Calculated properties

Within ωB97M-V//ωB97X-D3(BJ), BH2Br + H2 → BH3 + HBr (gas-phase protonolysis) is found to have a ΔHr(T = 298 K) of 75.6 kJ/mol, a Gibbs free energy of the products relative to the reactants at 100 °C and 1 bar of 71.7 kJ/mol, a Gibbs free energy of the products relative to the reactants at 200 °C and 1 bar of 70.9 kJ/mol, a Gibbs free energy of the products relative to the reactants at 300 °C and 1 bar of 70.3 kJ/mol and a Gibbs free energy of the products relative to the reactants at 400 °C and 1 bar of 69.8 kJ/mol.

Within r²SCAN, an O atom (bonded to 3 In and 1 Zn; 3.87 Å from the defect) at an O vacancy (charge +2; the missing O was bonded to 2 In and 1 Zn; nearest metals Zn at 2.1 Å, In at 2.5 Å, In at 2.5 Å, Zn at 2.6 Å and In at 3.4 Å) in amorphous In-Zn oxide (In:Zn = 5:1) (remark: such values missed their lab check; a learned potential made the glass) is found to have a nuclear quadrupole coupling constant C_Q of ¹⁷O of 3.70 MHz and an EFG asymmetry parameter η of 0.16.

Within HSE06+D3(BJ), an O-Hf2 dangling bond near the amorphous-HfO2/monolayer-MoS2 heterointerface (1.5 Å deep in a-HfO2, measured from interface 2) (remark: one site in one model; shallow levels aren't counted) is found to have an energetically favoured charge state with the Fermi level at the valence-band maximum of single-layer MoS2 of 1 e and a stable charge state with the Fermi level at the conduction band minimum of monolayer MoS2 of -1 e.

The reaction Si-O + H2S → Si-SH + H-O of one molecule with one Si-O bond in amorphous HfSiO4 network (site selected as typical, Si–O distance 1.62 Å, first shell of 4 O for the attacked Si and 2 Si for the leaving O, Si–O–Si = 138°) was studied in transition-state theory on r²SCAN+rVV10 (remark: not checked against measurements; a learned potential made the glass; the search is unsure in glasses with a metal; no tunnelling or back reaction), where its intrinsic rate constant at 400 °C with the molecule in place at the bond (log10 of the value in s⁻¹) equals -5.5, its log10 of the rate in s⁻¹, normalized per bond, at the equilibrium gas loading for 1 bar and 400 °C equals -14.3, its intrinsic rate constant at 900 °C with the molecule in place at the bond (log10 of the value in s⁻¹) equals 2.3 and its log10 of the rate in s⁻¹, normalized per bond, at the equilibrium gas loading for 1 bar and 900 °C equals -6.0.

Within HISS + transition-state theory with r²SCAN prefactors, H_i defect in amorphous In-Zn oxide, cation ratio In:Zn = 2:1 (168-atom supercell, sample 1) (remark: a learned potential made the glass; the activation energy is too high, to judge by measurements) is found to have a log10 of the frequency factor D0 for diffusion in cm²/s, charge +1, 100–400 °C of -0.2.

Within r²SCAN, Si3Ge (P-4m2) doped with cadmium to 7.5×10²⁰ cm⁻³ (6.25% of the germanium sites) (neutral dopants arranged periodically in an ordered alloy, cell fixed to the undoped r2SCAN cell) (remark: not checked against measurements) is found to have an average relative change in lattice parameter for an unconstrained cell of 0.194 %, a relative c-axis expansion expected on cell optimization of 0.652 %, a linear strain transverse to c on releasing the cell constraint of -0.035 %, a (Δa/a)/N_dopant of 2.58 Å3 and a computed energy gap change attributable purely to doping-induced lattice strain of -0.022 eV.

The ligand transfer F* + BBr3 → Br* + BFBr2, which hands Br to a top Zr atom (originally bonded to 5 F and 3 O) on F-covered monoclinic ZrO2(-111), 18.0 F atoms/nm² (cell area 1.33 nm²) was studied in RPBE//r²SCAN+rVV10 (remark: not checked against measurements; the starting site has a lower form; the surface is metastable, as it has a lower form), where its energy of adsorption before the reaction step (negative if bound) equals 0.38 eV, its reaction energy ΔE = E(separated products) − E(separated reactants) equals -0.01 eV and its energy of reaction from the isolated reactants to the adsorbed products, without desorption equals 1.60 eV.

An O atom (bonded to 1 P at 1.64 Å and 1 Ge at 1.75 Å with an angle of 120°; bonded to the added P; 5.2 Å into the amorphous GeO2 from the interface) at a Ge dangling bond (backed by three O) with P in place of the Ge (charge 0; 5.1 Å into the amorphous GeO2 from the interface) in a stack of nitrided GeO2 on (001) germanium was studied in HSE (remark: one small model of the interface), where its ground-state intrinsic atomic orbital (IAO) charge on the oxygen atom equals -0.85 e.